- Bi3 Sb1 Te6 (R-3m), Ag_i defect, an ordered alloy: hybrid DFT (HSE06) distance between Ag and its nearest neighbor Te in the +1 charge state 2.93 Å
- zinc telluride (ZnTe) (F-43m), Ag_i defect: DD-RSH-CAM (remark: the guest may have taken a host atom's site) distance between Ag and its nearest neighbor Te in the -1 charge state 2.65 Å